Calculated properties

| Crystal | Symmetry | System | Theory | Remark | Result |
|---|---|---|---|---|---|
| a single N adatom on bare anatase TiO2(101) | - | - | transition-state theory on HSE06//r²SCAN+rVV10 with r²SCAN+rVV10's prefactor | the same calculation in r2SCAN+rVV10 missed its lab check on barriers; it may desorb before it hops | rate per path of hopping in the second easiest direction (25 °C) 2.2e-35 s⁻¹; rate per path of hopping in the second easiest direction (100 °C) 9.9e-26 s⁻¹; rate per path of hopping in the second easiest direction (250 °C) 1e-14 s⁻¹; rate per path of hopping in the second easiest direction (400 °C) 1.3e-08 s⁻¹ |
| In-As bond-breaking step in wet etching of InAs (modeled by the In(OH)2(H2O)-AsH2 cluster) by liquid water | - | microsolvated by 4 additional waters, hydrolysis in pure water | PBE0-D3(BJ)/SMD//B3LYP-D4 | this method missed its lab check; the metal has fewer neighbors than in many solids, so may react far more easily than its film; the metal may hold too few waters; ωB97M-V's barriers on metals are below measured ones | Gibbs energy barrier at 25 °C (largest rise from the reactants or any minimum reached first) 92.8 kJ/mol; log10 of the Eyring rate per bond in s⁻¹ (25 °C, in pure water) -3.5 |
| first intermediate in the aqueous cleavage of the Si-H bond of Si(SiH3)2F-H (a cluster model of silicon) by NH2O⁻ | - | 3 further explicit waters, etchant at 1 mol/L, associative path; at this point: adduct | B3LYP-D4/C-PCM | - | Si-H distance (bond to the leaving group) 1.490 Å; Si-O distance (new bond) 1.830 Å; angle between the new bond and the bond to the leaving group 88 degrees |
| AlF3 | - | F primary knock-on atom (PKA), α-AlF3 structure, struck atom bonded to 2 Al, 176-atom cell, T = 0 K, recoil about 3° from the reverse of one bond vector, 29° off the nearest bond vector, 57° to the c axis, passing 0.8 Å from the F atom 5.0 Å ahead, one 39.1 eV recoil run | RPBE on r²SCAN geometries | not checked against measurements | energy stored in the relaxed damage 5.52 eV |
| pseudomorphic Si0.75Ge0.25(001)-2×1 on the Si lattice (−1.0% strain), with co-adsorbed H on sites surrounding the reaction site | - | reaction Cl* + H* → HCl(g) (recombinative desorption) at neighbouring atoms of two dimers in one row (Si-Cl and Ge-H), lateral cell area of 2.36 nm² | r²SCAN+rVV10 | one random arrangement of the alloy; the saddle may be that of another motion | zero-point correction to the activation barrier -0.05 eV |
| slab model of the orthorhombic Pca21 HfO2 (101) surface (free-standing, 8 cation layers) | - | polar c axis, coverage of 3 HCl per 36 Å² on each face | r²SCAN+rVV10 | not checked against measurements; it may have no barrier to the lower form; only metastable | change from the bulk in the spacing between cation layers 1 and 2 (counted from the polarization's positive face) 3.2 %; change from the bulk in the spacing between cation layers 2 and 3 (counted from the polarization's positive face) 16.8 %; change from the bulk in the spacing between cation layers 3 and 4 (counted from the polarization's positive face) -7.7 %; change from the bulk in the spacing between cation layers 4 and 5 (counted from the polarization's positive face) 2.9 %; change from the bulk in the spacing between cation layers 5 and 6 (counted from the polarization's positive face) 1.3 %; change from the bulk in the spacing between cation layers 6 and 7 (counted from the polarization's positive face) 1.4 % |
| aqueous cleavage of the Si-Sb bond of SiH2(OH)-SbH2 (a cluster model of antimony-doped silicon) by OH⁻ with N(CH3)4⁺ | - | direct mechanism with no adduct intermediate, 3 additional explicit waters, preformed etchant complex at 1 mol/L | PBE0-D3(BJ)/SMD//B3LYP-D4 | this method missed its lab check | Gibbs energy of the reactant complex relative to the separated reactants (25 °C) -18.8 kJ/mol; Gibbs energy of the first transition state relative to the separated reactants (Si-O forms, Si-Sb breaks and 2 H transfers, 25 °C) 38.1 kJ/mol; Gibbs energy of the intermediate relative to the separated reactants (with the bond broken and a new group on the center, 25 °C) -46.6 kJ/mol; Gibbs energy of the second transition state relative to the separated reactants (H transfer, 25 °C) -27.2 kJ/mol; Gibbs energy of the product complex relative to the separated reactants (25 °C) -69.2 kJ/mol |
| gaseous Ru(OAc) | - | name: (acetato)ruthenium | binary-encounter-Bethe (BEB) theory on G0W0 levels//ωB97X-D3(BJ) | not checked against measurements | total electron-impact ionization cross section at 8 eV 0.0304 Å²; total electron-impact ionization cross section at 10 eV 0.568 Å²; total electron-impact ionization cross section at 12 eV 1.63 Å²; total electron-impact ionization cross section at 15 eV 3.47 Å²; total electron-impact ionization cross section at 20 eV 6.74 Å²; total electron-impact ionization cross section at 30 eV 11.1 Å² |
| initial complex of BHBr2 with AlH3 on the gas-phase ligand-exchange pathway to BH2Br + AlH2Br | - | spin singlet | ωB97X-D3(BJ) | - | entropy at 298 K and 1 bar relative to the separated reactants -151.2 J/(mol K); B-Al distance (additional bond between the two reactants) 2.19 Å; B-Al Mayer bond order (additional bond between the two reactants) 0.40; H-Al distance (additional bond between the two reactants) 1.76 Å; H-Al Mayer bond order (additional bond between the two reactants) 0.40; total Hirshfeld charge on the first reactant's atoms -0.22 e |
| rhombohedral AlLaO3 | R-3c | nitrogen–vacancy defect pair (NO–VO), most stable configuration of each charge state | HSE06 hybrid DFT | rough, as the host's stress is far from linear; the supercell may bias an open shell's anisotropy; not checked against measurements | change in formation energy at a hydrostatic volume change of -1.5% (charge 0) 22 meV; change in formation energy at a hydrostatic volume change of +1.5% (charge 0) -26 meV; change in formation energy at +2% biaxial strain in the (001) plane (charge 0) -66 meV; change in formation energy at -1% strain under uniaxial stress along [100] in the most favourable orientation (charge 0) -32 meV; change in formation energy at +1% strain under uniaxial stress along [100] in the most favourable orientation (charge 0) -29 meV |
| TiAlN2 | I41/amd | I migration by the interstitial mechanism, at rest I takes a site of N and pushes that atom out | r²SCAN+rVV10 on rescaled r²SCAN geometries | not checked against measurements; the small cell strains the interstitial, raising its energy; the small cell strains the saddle, raising its energy; a lower path may have been missed; reaching this path from the most stable site may cost more; by separate channels that join only at a higher energy | migration barrier for diffusion within the (001) plane (without zero-point energy) 4.06 eV; migration barrier for diffusion within the (001) plane (with zero-point energy from r2SCAN) 4.05 eV |
| amorphous oxide with a metal composition of In:Ga:Zn = 1:1:4 | - | O atom (neighbours Ga at 1.85 Å (which has 4 O), Ga at 1.86 Å (3 O), Zn at 1.99 Å (5 O); 2.97 Å from the defect) at an O vacancy holding one H (charge 0; as H on metal; the missing O was bonded to 1 Ga and 2 Zn; nearest metals Zn at 1.7 Å, Ga at 1.8 Å, Zn at 2.1 Å, Zn at 3.1 Å and Zn at 3.2 Å) | LAK on r²SCAN geometries | not checked against measurements; a learned potential made the glass; it may ionize in a larger cell; this form is never the stable one in HSE06 | isotropic ¹⁷O hyperfine coupling -57.4 MHz; principal ¹⁷O hyperfine value (smallest in size) -49.0 MHz; principal ¹⁷O hyperfine value (middle in size) -49.2 MHz; principal ¹⁷O hyperfine value (largest in size) -74.0 MHz |
| outward diffusion of F at the N-terminated ε-TaN(10-11) surface | - | 1.2 F nm⁻², initial state: lowest-energy site 2.15–4.3 Å deep, final state: lowest-energy site ≤ 2.15 Å deep | r²SCAN+rVV10 + harmonic transition-state theory on rescaled rev-vdW-DF2 geometries and vibrations | not checked against measurements; the saddle leads to a state with a displaced host atom | log10 of the rate constant in s⁻¹ (200 °C) -16.4; log10 of the rate constant in s⁻¹ (300 °C) -11.3; log10 of the rate constant in s⁻¹ (400 °C) -7.6 |
| amorphous oxide with a metal composition of In:Ga:Zn = 1:4:1 | - | O atom (bonded to 1 In, 1 Ga and 1 Zn; 3.29 Å from the defect) at interstitial H (charge -1; as H on metal; nearest metals Zn at 1.7 Å, Zn at 1.7 Å, Ga at 2.6 Å, Ga at 3.1 Å and In at 3.3 Å) | HSE06 on r²SCAN geometries | such values missed their lab check; a learned potential made the glass; usually not the lowest form at this charge | quadrupole coupling C_Q of ¹⁷O 3.82 MHz |
| interstitial H in amorphous Ga-Zn-O with an Ga/Zn atomic ratio of 1/1 | - | mean across sites | HSE06 hybrid DFT | a learned potential made the glass; not checked against measurements; some of its traps are shallow in r2SCAN, and may ionise in a larger cell | energy as a hydroxyl beside two trapped electrons less that as a hydride (charge -1) -0.14 eV |
| amorphous oxide with a metal composition of In:Ga:Zn = 3:2:1 | - | O atom (neighbours Ga at 1.85 Å (which has 4 O), Ga at 1.90 Å (3 O), Zn at 1.91 Å (3 O); 2.63 Å from the defect) at an O vacancy with one H 3.4 Å away (charge 0; as H on metal; the missing O was bonded to 1 Ga and 3 Zn; the metals nearest to the vacant site are Zn at 1.7 Å, Ga at 1.8 Å, Zn at 2.0 Å, In at 3.2 Å and Ga at 3.5 Å) | HSE06 on r²SCAN geometries | a learned potential made the glass; this form is never the stable one in HSE06 | net s spin on the atom (in its PAW sphere) 0.005 electrons; net p spin on the atom (in its PAW sphere) 0.057 electrons |